Calculated properties

potassium plumbite (P-1) by r2SCAN+rVV10 → calculated Eg 2.2 eV
Sn3Ca2O8 (C2/m), temperature: 300, mass of: Sn, mass: 47.9 by Boltzmann equation in PET-MAD, on a structure that the potential relaxed and DFT didn't, with Sn's mass set to 47.9 → wave-like tunneling fraction of κL at 300 K from the Boltzmann transport equation with a machine learning potential and one element's atomic mass altered 3.26 %, Γ_4ph/Γ_total of heat-carrying modes (300 K, MLIP-based BTE, modified mass for one element) 3.4 %, phonon mean free path at 50% cumulative lattice thermal conductivity at 300 K (BTE, machine-learning potential, one element's mass changed) 50.6 nm, κL along a at 300 K (MLIP + BTE, one element's mass changed) 8.15 W/m·K, lattice thermal conductivity along the b axis at 300 K from the Boltzmann transport equation using a machine-learning potential with the atomic mass of one element changed 12.85 W/m·K, c-axis κL at 300 K (MLIP, phonon BTE, one element's mass modified) 12.84 W/m·K